First-principles data

Calculations on Sc_{Hf} in HfPt2Ni [P4/mmm] (1 out of 8) with DFT (PBEsol) yield a substitution energy of -0.3 eV. With DFT (r2SCAN), we obtain for Bi substituting for Se in Ag3NO3Se [R3c] (1 in 4) a substitution energy of 1.4 eV. With hybrid DFT (HSE06), we obtain for V substituting for Sc (next to 4 As and 2 Se) in Sc5As2Se2 [Cmce] (1 in 20) a substitution energy of 1.0 eV. With mBEEF, we obtain for Sn substituting for In (10-fold site) in BaIr2In9 [P6/mmm] (1 in 18) (remark: doubtful: it includes the strain energy of another functional's geometry) a substitution energy of 0.3 eV. Calculations on Zn substituting for Si in FeAl3Si2 [Pbcn] (1 in 8) with BLYP (remark: doubtful: it includes the strain energy of another functional's geometry) yield a substitution energy of 0.1 eV. With hybrid DFT (HSE06), we obtain for In_{Ni} in β-nickel monoaluminide (1 out of 16) (remark: doubtful) a substitution energy of 3.0 eV. Calculations on S_{Se} in skippenite (Bi2Se2Te) [R-3m] (1 out of 14) with r²SCAN+D3(BJ) yield a substitution energy of 0.0 eV. With hybrid DFT (HSE06), we obtain for Sb_{Se} in Ga3AlSeTe5 [Cm] (1 out of 5) (remark: doubtful: it includes the strain energy of another functional's geometry) a substitution energy of 1.6 eV. Calculations on Pt_{Co} in La3Co2Sn7 [P2/m] (1 out of 4) with optPBE-vdW yield a substitution energy of -1.0 eV. With r²SCAN+SOC, we obtain for Zr substituting for Y in Y2Co3Ge [R-3m] (1 in 8) a substitution energy of -0.3 eV. Calculations on Na_{Mg} in magnesium telluride [F-43m] (1 out of 16) with DFT (PBEsol) yield a substitution energy of 1.6 eV. With PET-OMAD-S (machine-learned potential), we obtain for Ca_{In} (11-fold site) in Pd2In3 [P-3m1] (1 out of 18) a substitution energy of -0.3 eV. With PET-OMat-S (machine-learned potential), we obtain for Sb_{Se} (site 3 of 3) in barium triselenide [Pc] (1 out of 24) a substitution energy of 0.9 eV. With BLYP, we obtain for Sr_{Ag} in alpha′-Ag3In [Pm-3m] (1 out of 24) (remark: doubtful: it includes the strain energy of another functional's geometry) a substitution energy of -1.0 eV. Calculations on Cl_{S} (site 7 of 8) in TiSn3S8 [P3m1] (1 out of 24) with SevenNet-l3i5 (machine-learned potential) (remark: doubtful: it includes the strain energy of another functional's geometry) yield a substitution energy of -0.6 eV. With PET-OMat-S (machine-learned potential), we obtain for Bi substituting for Te (site 1 of 3) in Ag2SnTe3 [Fdd2] (1 in 12) a substitution energy of 0.6 eV.